Computed values

HMnCl3, Cu substituting for Mn in a sheet, 1 in 6 | DFT-r2SCAN (remark: not the ground state) | total spin magnetic moment of the cell: 26 μB | highest spin moment of any atom: 4.552 μB
CaHfSiO5 (space group C2/c), Lu_Ca, 25% Lu | DFT-HSE06 (remark: doubtful) | total spin magnetic moment of the cell: 0.250 μB | highest spin moment of any atom: 0.063 μB